formula & symmetry & system & functional & exfoliation energy at the HSE06+MBD-FI level [meV/Å^2] \\
\hline
2H-WSe2 & - & scheme: MBD-FI, parts: layers & HSE06+MBD-FI (on r2SCAN+rVV10's structures) & 21.5 \\
1T-PtSe2 & P-3m1, No. 164 & scheme: MBD-FI, parts: layers & HSE06+MBD-FI & 15.2 \\
PtTe & R-3m & scheme: MBD-FI, parts: layers & HSE06+MBD-FI (on r2SCAN+D4's structures) & 47.7 \\
ordered BiTe0.5S2.5 & P2_1/m, No. 11 & scheme: MBD-FI, parts: layers & HSE06+MBD-FI (on r2SCAN+rVV10's structures) & 24.6 \\
Nb3Te4S2 & C2/m, No. 12 & scheme: MBD-FI, parts: layers & HSE06+MBD-FI (on r2SCAN+rVV10's structures) & 26.48 \\
FeNbTe3 & P2_1/m, No. 11 & scheme: MBD-FI, parts: layers & HSE06+MBD-FI (on r2SCAN+rVV10's structures) & 22.4 \\
Sn3Te4 & R-3m, No. 166 & scheme: MBD-FI, parts: layers & HSE06+MBD-FI (on r2SCAN+rVV10's structures) & 19.5 \\
PtTe2 & P-3m1 & scheme: MBD-FI, parts: layers & HSE06+MBD-FI (on r2SCAN+rVV10's structures) & 28.01 \\